- ligand-exchange equilibrium [Ru(H2O)6]³⁺ + H2P2O7²⁻ ⇄ [Ru(H2P2O7)(H2O)5]⁺ + H2O in aqueous medium, ligand, in any protonation state: pyrophosphate: ωB97M-V/C-PCM//B3LYP-D4 with no outer waters (remark: the same calculation in ωB97M-V/SMD missed its lab check) log10 of the binding constant at 25 °C 33.6
- aq. HO2⁻ oxidation of GeH(GeH3)(SiH3)-SiH3 (Ge-Si bond, cluster model for SiGe), microsolvated by 3 additional H2O, c(etchant) = 1 mol/L, oxidation in multiple steps: ωB97M-V/SMD//B3LYP-D4 (remark: this method missed its lab check; no saddle was found, so a constrained structure stands in for it) Gibbs energy of the second transition state relative to the separated reactants (Ge-Si breaks, 25 °C) 12.7 kJ/mol
- two-atom system of uncharged He and Na in free space, lowest-energy state found, with respect to the isolated atoms: scalar-relativistic CCSD(T) (remark: not checked against measurements) interaction energy (0.05 Å apart) 4641.2 eV, interaction energy (0.07 Å apart) 2992.0 eV, interaction energy (0.1 Å apart) 1815.1 eV, interaction energy (0.125 Å apart) 1291.4 eV, interaction energy (0.15 Å apart) 956.1 eV, interaction energy (0.2 Å apart) 565.5 eV
- diffusion of the interstitial N along the Σ3 (111)[1-10] symmetric tilt grain boundary in CsCl-type RuAl: RPBE (remark: not checked against measurements) migration barrier (along [1-10]) 0.86 eV, migration barrier (along [11-2]) 0.86 eV, migration barrier in the easiest direction minus the bulk's -0.78 eV, migration barrier in the easiest direction minus the bulk's, plus the segregation energy -0.61 eV
- hexagonal close-packed Pb, r2SCAN-optimized geometry: PBEsol product ρλ of resistivity and mean free path (constant mean free path, along a) 8.98 ×10⁻¹⁶ Ω m², product ρλ of resistivity and mean free path (constant mean free path, along c) 7.92 ×10⁻¹⁶ Ω m², product ρλ of resistivity and mean free path (constant mean free path, from the conductivity's mean over directions) 8.60 ×10⁻¹⁶ Ω m²
- InAs (F-43m) with Se on 3.12% of the As sites (5.6×10²⁰ cm⁻³), periodic array of neutral dopants, at the undoped r2SCAN+rVV10 lattice, no spin-orbit coupling: r²SCAN (remark: not checked against measurements) band velocity relative to the undoped band's (corrected for the array's band folding, at the Fermi surface) 0.99, spectral weight kept by the unfolded band (at the Fermi surface) 95 %, share of the band on Se (at the Fermi surface) 1.7 %, share of the band on the replaced atom before doping (at the Fermi surface) 1.1 %
- 4H-SiC (P63mc), Pt on Si's site, on the hexagonal site of Si, net spin 1 μB at charge +1 and 2 μB at charge 0: r²SCAN (remark: the spin is unsure; this method missed its lab check) transition level above valence band (+1/0) 0.86 eV, transition level below conduction band (+1/0) 1.75 eV
- N on O's site in amorphous In-Ga-Zn oxide (In:Ga:Zn = 2:3:1): DD-PBE0 (remark: a learned potential made the glass; not checked against measurements, and a related check on crystals missed; a single hole may be bound too weakly) standard deviation over sites of the effective correlation energy U 0.64 eV
- organosilicate glass (SiCOH) with CH2 as a quarter of its bridges (modelled as Si32C16O48H32), reaction Si-O + H2O → Si-OH + H-O of one molecule with one Si-O bond, at the bond with the lowest transition state found: PBE0-D3(BJ) on r2SCAN+rVV10 geometries (remark: barely checked against measurements; the glass is a bond-switching model; probably about 0.2 eV too low, to judge by coupled cluster on molecules) activation barrier (from the molecule's lowest state beside the bond) 1.32 eV
- BeO (P6_3mc), IDB* inversion domain boundary on (10-10), 3% out-of-plane compression, with work against the resulting constant stress counted in the energy, periodic array with 30 Å spacing: HSE06 on r2SCAN geometries (remark: not checked against measurements) calculated band gap without the fault 9.790 eV
- diamond cubic Si (Fd-3m), iridium substitutional (Ir_Si), charge 0, spin 1/2, about C3v symmetry, nucleus: Si with 4 Si at 2.35 to 2.36 Å, 5.86 Å from the atom with the most spin, mean of 3 alike: HSE06 (remark: the isotropic part lacks core polarization) principal ²⁹Si hyperfine value (smallest in size) -16.3 MHz, principal ²⁹Si hyperfine value (middle in size) -16.7 MHz, principal ²⁹Si hyperfine value (largest in size) -26.0 MHz
- Rh (Fm-3m), mode I cleavage on (100), bulk interplanar distance at the cut d = 1.90 Å: r²SCAN rigid separation energy (at a rigid opening of 1.05 Å) 3.091 J/m², rigid separation energy (at a rigid opening of 1.4 Å) 3.915 J/m², rigid separation energy (at a rigid opening of 1.9 Å) 4.671 J/m², rigid separation energy (at a rigid opening of 2.6 Å) 5.169 J/m², rigid separation energy (at a rigid opening of 3.6 Å) 5.385 J/m², rigid separation energy (rigidly separated, far apart) 5.440 J/m²
- F⁻-mediated splitting of Si(OH)F2-OSiH3 (SiO2 model cluster) at its Si–O bond under aqueous conditions, 1 M etchant, 2 more waters treated explicitly, associative channel: ωB97M-V/C-PCM//B3LYP-D4 (remark: this method missed its lab check) Gibbs energy barrier at 25 °C (largest rise from the reactants or any minimum reached first) 78.3 kJ/mol, log10 of the Eyring rate per bond in s⁻¹ (25 °C, 1 mol/L of etchant) -0.9
- shorted PbTiO3 FeCAP (P4mm phase, (001) orientation) with SrO-terminated SrRuO3(001) on both sides, 17 cation planes thick, ending in TiO2, cubic perovskite SrRuO3 strained to fit the film, abrupt single-domain model, with Al in place of all the outermost cations at its top interface, polarized toward the top interface, planes counted from the interface that the polarization points away from: r2SCAN+rVV10 (remark: not checked against measurements) mean cation Bader charge in cation plane 13 2.30 e, mean cation Bader charge in cation plane 14 1.43 e, mean cation Bader charge in cation plane 15 2.31 e, mean cation Bader charge in cation plane 16 1.39 e, mean cation Bader charge in cation plane 17 2.52 e
- alpha-quartz SiO2 (P3_221), hydrogen-oxygen pair (H_i–O_i), μ_tot(q = 0) = 1 μB, μ_tot(q = -1) = 0 μB, q = -1 in a metastable atomic configuration: HSE06 (remark: such energies were too low in their lab check) vertical emission energy if radiative (electron capture at charge 0) 2.59 eV, vertical photoionization energy (electron release from charge -1) 6.65 eV, vertical emission energy if radiative (hole capture at charge -1) 1.17 eV, vertical photoionization energy (hole release from charge 0) 5.24 eV
- gas-phase dissociation MoCp(CO)(NO) → MoCp(CO) + NO: r2SCAN-D4//ωB97X-D3(BJ) (remark: not checked against measurements; a ground state's spin is unsure) bond dissociation energy at 0 K 3.72 eV
- non-crystalline In–Ga–Zn oxide with [In]:[Ga]:[Zn] = 1:2:1, O atom (neighbours Ga at 1.89 Å (which has 4 O), Zn at 1.97 Å (4 O), Zn at 2.06 Å (4 O), In at 2.15 Å (5 O)), pristine structure from quench run 2: LAK ΔSCF on r2SCAN geometries (remark: not checked against measurements; a learned potential made the glass) core-level O 1s binding-energy shift (relative to its element's mean in the defect-free film) 0.63 eV
- elementary step CNH2* → CNH* + H* on the N-terminated (10-11) surface of ε-phase TaN: r2SCAN+rVV10//rev-vdW-DF2 (remark: not checked against measurements) reaction energy (each species adsorbed separately) -0.90 eV
- the gas-phase dissociation Si(vinyl)Cl → Si(vinyl) + Cl: B2GP-PLYP-D3(BJ)//ωB97X-D3(BJ) (remark: not checked against measurements) bond dissociation energy at 0 K 4.51 eV
- two-atom system of uncharged Mg and Kr in free space, lowest-energy state found, with respect to the isolated atoms: scalar-relativistic MP2 (remark: not checked against measurements) interaction energy (0.5 Å apart) 907.8 eV, interaction energy (0.6 Å apart) 530.1 eV, interaction energy (0.7 Å apart) 312.5 eV, interaction energy (0.8 Å apart) 193.7 eV, interaction energy (0.9 Å apart) 127.4 eV, interaction energy (1 Å apart) 87.94 eV
- reaction MoH(Cp)* → Mo(Cp)* + H* on Mo(321): RPBE//rev-vdW-DF2 (remark: this method puts whole depositions too far uphill) reaction energy (each species adsorbed separately) -0.11 eV
- a shorted capacitor of tetragonal (P42/nmc) Hf0.5Zr0.5O2 (100) between Mo(110) electrodes, 8 cation planes thick, ordered alloy, clamped to the polar phase's lattice, pseudocubic indices, fourfold axis in the plane along the polar phase's long axis, bcc Mo strained to fit the film, abrupt single-domain model: PBEsol on r2SCAN+rVV10 geometries (remark: the same calculation in HSE06 missed its lab check) electron barrier (mean of both interfaces) 0.94 eV, hole barrier (mean of both interfaces) 3.27 eV
- hydrogen-free silicon oxycarbide glass with 9 atomic percent carbon (simulated as Si42C10O64), one NO molecule, at one cell's bottleneck, in a ring of 6 Si, 1 C and 5 O atoms, centred 1.6 Å from the nearest atom of the undisturbed glass, closest contact O to O 2.27 Å, at the transition state: r2SCAN+rVV10 (remark: the glass is a bond-switching model; the search can miss sites where the gas takes an electron or reacts) Bader charge of the molecule -0.09 e, share of the free molecule's spin that stays on it 0.91, bond length in the molecule 1.166 Å, largest displacement of an atom of the glass 0.77 Å, strain energy of the glass 0.90 eV
- N dopant at the O site of amorphous Ga-Zn-O with cation ratio Ga:Zn = 1:1, O site originally coordinated by two Ga at 1.84 and 1.86 Å and one Zn at 1.94 Å: DD-PBE0 (remark: a learned potential made the glass; not checked against measurements, and a related check on crystals missed; a single hole may be bound too weakly; one site in one model) effective correlation energy U 0.74 eV
- gaseous Ir(MeCp)(C4H6), C4H6: butadiene: PBE0-D3(BJ) dipole moment 1.49 D, HOMO energy -5.66 eV, calculated HOMO-LUMO gap 5.49 eV, zero-point energy 528.4 kJ/mol, standard entropy at 298 K 424 J/(mol K), harmonic wavenumber of the strongest infrared band 3116 cm-1
- clean Ru(0001) surface, N atom (bonded to N) of intact adsorbed N2, adsorbate coverage of 0.99 per nm²: r2SCAN+rVV10 bond length N-N 1.11 Å, height above the adsorbate-free surface's top heavy atom 3.2 Å
- fragmentation of surface-bound SiBrN(CH3)2 into surface-bound N(CH3)2 and SiBr on the silicon-terminated (10-11) face of MoSi2 in its hexagonal form: r2SCAN+rVV10//rev-vdW-DF2 (remark: not checked against measurements) reaction energy (each species adsorbed separately) -0.10 eV
- gaseous InH2(NMe3), name: dihydrido(trimethylamine)indium: ωB97M-V//ωB97X-D3(BJ) change in the cation's energy on relaxing from the neutral's geometry -1.00 eV, change in the anion's energy on relaxing from the neutral's geometry -0.51 eV
- clean m-HfO2(-111), F atom (bonded to 3 Hf of the surface) of reacted ClF3 (split into ClF (on O) and 2 × F (on Hf)), adsorbate coverage of 0.76 per nm²: r2SCAN+rVV10 (remark: other products may be lower) shortest bond length F-Hf (to the surface) 2.14 Å, longest bond length F-Hf (to the surface) 2.43 Å, height above the adsorbate-free surface's top heavy atom -0.7 Å
- non-crystalline In–Ga–Zn oxide with [In]:[Ga]:[Zn] = 1:4:1, In atom (neighbours O at 2.13, 2.29, 2.31 and 2.32 Å; nearest metal Ga at 3.14 Å; 1.23 Å from the defect) with the most spin in its sphere at an O vacancy (charge +1; the missing O was bonded to 1 In and 2 Ga; nearest metals In at 1.2 Å, Ga at 2.6 Å, Ga at 3.1 Å, Ga at 3.3 Å and Zn at 3.4 Å): LAK on r2SCAN geometries (remark: a learned potential made the glass; this form is never the stable one in HSE06) net s spin on the atom (in its PAW sphere) 0.272 electrons, net p spin on the atom (in its PAW sphere) 0.084 electrons, net d spin on the atom (in its PAW sphere) -0.009 electrons
- clean Cu(111) surface, reaction Hf(OtBu)4 → Hf(OtBu)3* + OtBu* (Hf(OtBu)4 = tetrakis(tert-butoxo)hafnium) at a full inhibitor layer of butylphosphonic acid (bound by BuPO3H2 → PC4H10O3* + ½ H2; 5.4 per nm²), less one molecule per cell,, surface cell area 1.48 nm², p = 10 Pa: transition-state theory on rev-vdW-DF2//r2SCAN+rVV10 (remark: not checked against measurements; a surface atom is drawn up, over an unknown barrier; from a constrained structure, not a true saddle; the inhibitors move aside, over an unknown barrier; the reference layer relaxed to a lower form; with estimated vibrations) log10 of the rate constant of the reaction from the adsorbed state in s⁻¹ (250 °C) -21.5
- dissociation of adsorbed AlHF2 into adsorbed AlF2 and H on the Al/Ir-terminated IrAl(110) surface: rev-vdW-DF2 (remark: this method puts whole depositions too far uphill; a bond is so stretched that an adsorbate may be little more than its pieces) reaction energy (each species adsorbed separately) 0.03 eV